First-principles data

At the CCSD(T)//ωB97X-D3(BJ) level, the gas-phase dissociative ionization e⁻ + BCl2(NHtBu) → BCl2⁺ + NHtBu + 2 e⁻ (remark: not checked against measurements) shows a thermochemical threshold energy at 0 K of 12.92 eV. According to RPBE//r2SCAN+rVV10, the reaction 1/2 F2(g) → F(surface) on clean GaAs(110) surface after uptake of 8.9 F atoms/nm² (A = 1.35 nm² per surface cell) (remark: r2SCAN+rVV10 missed its lab check on metals; a rebuilt layer, which a real surface needn't reach) has a mean reaction energy (from zero up to this coverage) of -3.06 eV and a mean reaction energy (from 5.9 per nm² up to this coverage) of -2.77 eV. According to DFT (LDA), Co-substituted ZnO in the zinc blende structure, with a Co cation site fraction of 4.17% (no applied stress, one SQS realization with cell contents Zn₄₆Co₂O₄₈) (remark: the same calculation in HSE06 missed its lab check; a structure has almost no gap, so the k-mesh may be too coarse) has a theoretical band gap (counting any defect levels) of 0.00 eV. At the DFT-r2SCAN level, an O dangling bond (backed by one Ge) with added H near the interface of GeO2 on Ge(001) (model 2) (within non-crystalline GeO₂, 4.3 Å from interface no. 2) (remark: one site in one model; a lower structure may be missing; its rebonding leaves an atom further out short of a bond; not checked against measurements) shows a binding energy (positive if bound) relative to interstitial H 4.1 Å into the amorphous GeO2 (Fermi level at the CBM of Ge) of 1.37 eV. According to RPBE, Co diffusion along the Σ5 (001) twist grain boundary in fcc Cu (remark: the same calculation in r2SCAN missed its lab check) has an energy of the substitutional Co above the most stable state of Co there of 0.00 eV, an energy of the pair of substitutional Co and a vacancy on Cu sites above the most stable state of Co there of 0.44 eV and an energy of the Co interstitial or interstitialcy above the most stable state of Co there of 0.55 eV. At the DFT-r2SCAN level, an O atom (bonded to 4 In; 3.76 Å from the defect) at interstitial H (charge +1; as a hydroxyl; nearest metals In at 2.4 Å, In at 2.7 Å, In at 2.7 Å, In at 2.8 Å and In at 2.8 Å) in amorphous In2O3 (remark: such values missed their lab check; a learned potential made the glass) shows a quadrupole coupling C_Q of ¹⁷O of 2.15 MHz and a field-gradient asymmetry η of 0.19. According to r2SCAN ΔSCF, Ca on Ga's site next to Si on Ga's site in beta-Ga2O3 in C2/m (charge 0, on the Ga site with 6 O at 1.94 to 2.07 Å and the Ga site with 4 O at 1.84 to 1.87 Å, atom: Si with 4 O at 1.61 to 1.66 Å, part of the defect) (remark: such values missed their lab check; the frozen core may make Si's shifts 10 to 20% too large) has a core-level Si 2p binding-energy shift (relative to Si on Ga's site at charge +1) of -0.43 eV, an initial-state part of the Si 2p shift (relative to Si on Ga's site at charge +1) of -0.45 eV and a final-state (screening) part of the Si 2p shift (relative to Si on Ga's site at charge +1) of 0.02 eV. At the r2SCAN ΔSCF on HSE06 geometries level, an O atom (bonded to 4 Hf at 2.09 to 2.26 Å; 2.5 Å from the defect's centre; 3.9 Å into the amorphous HfO2 from the interface) at an O vacancy (charge 0; 5.3 Å into the amorphous HfO2 from the interface) in a stack of HfO2 on Si(001) (remark: atoms' shifts narrowly missed their lab check; one small model of the interface) shows a core-level O 1s binding-energy shift (relative to the mean line inside the amorphous HfO2 without the defect) of -0.19 eV.